Simulation summary

1. vacuum-separated ZrO₂ (110) slab containing 6 cation layers and constructed from the monoclinic structure (space group P21/c), before adsorption: PBEsol on r²SCAN+rVV10 geometries (remark: not checked against measurements) surface energy (mean of both faces) 1.4 J/m2, energy relative to the bulk monoclinic (P21/c) phase 545.8 meV per cation, magnitude of the difference between its faces' vacuum levels 0.00 eV
2. vacuum-separated Hf₀.₅Zr₀.₅O₂ (-111) slab containing 3 cation layers and constructed from the monoclinic structure (space group P21/c), alternating Hf/Zr layers, 4 substitution(s) of 2 F for one O per 44 Å² cell on each side: r²SCAN on r²SCAN+rVV10 geometries (remark: not checked against measurements) surface energy (mean of both faces, relative to the crystal and free HF and H2O at 0 K) -1.2 J/m2, energy relative to the bulk monoclinic (P21/c) phase and free HF and H2O at 0 K -563.0 meV per cation, energy change from the bare film (per O replaced by 2 F, taking up HF and giving off H2O, negative if favorable) -1.667 eV, magnitude of the difference between its faces' vacuum levels 0.02 eV
3. vacuum-separated HfO₂ (100) slab containing 6 cation layers and constructed from the monoclinic structure (space group P21/c), -3% in-plane biaxial strain, unpassivated: r²SCAN+rVV10 (remark: not checked against measurements) surface energy (mean of both faces, relative to the equally strained crystal) 2.3 J/m2, energy relative to the bulk monoclinic (P21/c) phase without strain 693.8 meV per cation, energy of the equally strained crystal that it was cut from relative to the bulk monoclinic (P21/c) phase without strain 79.4 meV per cation, magnitude of the difference between its faces' vacuum levels 0.00 eV